DFT results

According to RPBE, the (0001) surface of HfTi12 (P63/m) (remark: on (0001), next to Hf and Ti) has a DFT-RPBE energy of side-by-side H$_{2}$O dissociation products of -3.16 eV.